RPBE ΔSCF on r²SCAN+rVV10 geometries predicts that a Cl atom (in Cl2Si; bonded to Si; one of 2 alike) of reacted SiH2Cl2 (split into Cl2Si (on Pt) and 2 × H (on Pt)) on bare Pt(111) (coverage 0.94 per nm²) (remark: its lab check passed, but had no case like this; other products may be lower) has a Cl 2p3/2 BE (vs. E_F, one-point calibration to experiment) of 198.76 eV. HSE06 ΔSCF on r²SCAN+rVV10 geometries gives a Cl atom (bonded to P; one of 3 alike) of intact adsorbed PCl3 on bare α-Al2O3(0001) (coverage 0.73 per nm²) (remark: its lab check passed, but had no case like this; at best metastable, as a reacted form is lower; less sure, as electrons probably drifted into a level that the hole pulls down) a BE(Cl 2p3/2) relative to E_vac of the surface prior to adsorption (single-line experimental calibration) of 206.38 eV. HSE06 ΔSCF on r²SCAN+rVV10 geometries gives a Cl atom (bonded to B; accepting 2 H bonds from O; one of 3 alike) of intact adsorbed BCl3 on AlN(0001) with three OH and one H2O per four outermost Al atoms, one on each (1.00 nm⁻² coverage) (remark: its lab check passed, but had no case like this; the slab has an unscreened polarization field; the surface is metastable, as it has a lower form; the slab's own field lowers the top's lines by roughly 0.55 eV against the substrate's; a bond of the surface opens) a BE(Cl 2p3/2) relative to E_vac of the surface prior to adsorption (single-line experimental calibration) of 203.83 eV. PBEsol ΔSCF on r²SCAN+rVV10 geometries predicts that a Cl atom (bonded to 2 In of the surface) of reacted BCl3 (split into BCl2 (on O) and Cl (on In)) on In2O3(111) (bixbyite, clean surface) (0.56 nm⁻² coverage) (remark: its lab check passed, but had no case like this; other products may be lower) has a BE(Cl 2p3/2) relative to E_vac of the surface prior to adsorption (single-line experimental calibration) of 203.52 eV. PBEsol ΔSCF on r²SCAN+rVV10 geometries gives a Cl atom (bonded to Zr of the surface) of reacted MoO2Cl2 (split into ClMoO2 (on O and Zr) and Cl (on Zr)) on clean monoclinic ZrO2(001) surface (0.93 nm⁻² coverage) (remark: its lab check passed, but had no case like this; the surface is metastable, as it has a lower form; other products may be lower) a BE(Cl 2p3/2) relative to E_vac of the surface prior to adsorption (single-line experimental calibration) of 203.30 eV. HSE06 ΔSCF on r²SCAN+rVV10 geometries gives a Cl atom (bonded to Zr, and to Hf of the surface; one of 2 alike) of intact adsorbed ZrCl4 on fluorinated m-HfO2(001) with 7.6 bridging F/nm² (0.95 nm⁻² coverage) (remark: its lab check passed, but had no case like this; one of several forms of this termination; the surface is metastable, as it has a lower form) a BE(Cl 2p3/2) relative to E_vac of the surface prior to adsorption (single-line experimental calibration) of 204.75 eV. HSE06 ΔSCF on r²SCAN+rVV10 geometries gives a Cl atom (bonded to 3 Y of the surface) of reacted SiMe3Cl (split into C3H9Si (on O) and Cl (on Y)) on OH-terminated bixbyite Y2O3(111) with a bridging OH density of 3.1 nm⁻² (0.52 nm⁻² coverage) (remark: its lab check passed, but had no case like this; other products may be lower) a BE(Cl 2p3/2) relative to E_vac of the surface prior to adsorption (single-line experimental calibration) of 202.23 eV. PBEsol ΔSCF on r²SCAN+rVV10 geometries gives a Cl atom (bonded to Ta; Cl-Ta 2.32 Å; one of 4 alike) of intact adsorbed TaCl5 on low-cristobalite SiO2(101) with surface fluorine at an areal density of 4.9 nm⁻² (0.61 nm⁻² coverage) (remark: its lab check passed, but had no case like this) a BE(Cl 2p3/2) relative to E_vac of the surface prior to adsorption (single-line experimental calibration) of 205.03 eV. r²SCAN ΔSCF on r²SCAN+rVV10 geometries gives a Cl atom (in Cl3Si; bonded to Si) of the adsorbed product of the step SiCl4 → SiCl3* + Cl* on clean (111) surface of rhodium (1.01 nm⁻² coverage) (remark: its lab check passed, but had no case like this; the product may have lower forms) a Cl 2p3/2 BE (vs. E_F, one-point calibration to experiment) of 199.09 eV. r²SCAN ΔSCF on r²SCAN+rVV10 geometries gives a Cl atom (bonded to Si, and to Ti of the surface) of intact adsorbed Si2Cl6 on clean anatase TiO2(101) (0.86 nm⁻² coverage) (remark: its lab check passed, but had no case like this; at best metastable, as a reacted form is lower) a BE(Cl 2p3/2) relative to E_vac of the surface prior to adsorption (single-line experimental calibration) of 205.97 eV. HSE06 ΔSCF on r²SCAN+rVV10 geometries gives a Cl atom (in Cl5H5HfN3Si2; bonded to Si; Cl-Si 2.35 Å) of the adsorbed product of the step Hf-N-H* + Si2Cl6 → Hf-N-Si(SiCl3)Cl2* + HCl (earlier: HfCl4 binds at N-H and loses Cl as HCl, then NH3 replaces the grafted group's Cl with NH2, releasing HCl (three times); SiCl3 = trichlorosilyl) on (0001) face of beta-Si3N4 bearing 6.0 NH2 and 6.0 NH species per square nanometre (0.67 nm⁻² coverage) (remark: its lab check passed, but had no case like this; the product may have lower forms) a BE(Cl 2p3/2) relative to E_vac of the surface prior to adsorption (single-line experimental calibration) of 201.20 eV. r²SCAN ΔSCF on r²SCAN+rVV10 geometries gives a Cl atom (in Cl4W; bonded to W, and to Ti of the surface; one of 4 alike) of reacted WCl5 (split into Cl4W (on Si and Ti) and Cl (on Ti)) on clean (001) face of TiSi2 in the C54 structure (0.64 nm⁻² coverage) (remark: its lab check passed, but had no case like this; the thin slab distorts; the surface is metastable, as it has a lower form; other products may be lower) a Cl 2p3/2 BE (vs. E_F, one-point calibration to experiment) of 198.90 eV. PBEsol ΔSCF on r²SCAN+rVV10 geometries predicts that a Cl atom (in Cl3Ti; bonded to Ti; accepting an H bond from O; Cl-Ti 2.29 Å; one of 2 alike) of the adsorbed product of the step O-H* + TiCl4 → O-TiCl3* + HCl on OH-terminated MgO(111) with a bridging OH density of 13.1 nm⁻² (1.09 nm⁻² coverage) (remark: its lab check passed, but had no case like this; the product may have lower forms) has a BE(Cl 2p3/2) relative to E_vac of the surface prior to adsorption (single-line experimental calibration) of 201.11 eV. HSE06 ΔSCF on r²SCAN+rVV10 geometries gives a Cl atom (in Cl3Ti; bonded to Ti, and to Si of the surface; one of 2 alike) of reacted TiCl4 (split into Cl3Ti (on Ge and Si) and Cl (on Si)) on pristine Si0.5Ge0.5(100) with buckled dimers in a p(2×2) arrangement (0.82 nm⁻² coverage) (remark: its lab check passed, but had no case like this; one random arrangement of the alloy; other products may be lower) a BE(Cl 2p3/2) relative to E_vac of the surface prior to adsorption (single-line experimental calibration) of 204.60 eV. RPBE ΔSCF on r²SCAN+rVV10 geometries predicts that a Cl atom (bonded to Si; one of 2 alike) of intact adsorbed SiMeCl3 on Ru(0001) slab with an ordered (2×2) overlayer of O adatoms in threefold hcp positions (¼ monolayer) (0.99 nm⁻² coverage) (remark: its lab check passed, but had no case like this; at best metastable, as a reacted form is lower; the hole is probably overscreened in this small cell; a charge-transfer final state, so the main line may lie higher) has a Cl 2p3/2 BE (vs. E_F, one-point calibration to experiment) of 200.43 eV. r²SCAN ΔSCF on r²SCAN+rVV10 geometries gives a Cl atom (bonded to Ge of the surface; one of 2 alike) of reacted GeCl4 (split into Cl2Ge (on Ge) and 2 × Cl (on Ge)) on clean Ge(100)-p(2×2) with buckled dimers (0.78 nm⁻² coverage) (remark: its lab check passed, but had no case like this; other products may be lower) a BE(Cl 2p3/2) relative to E_vac of the surface prior to adsorption (single-line experimental calibration) of 202.88 eV.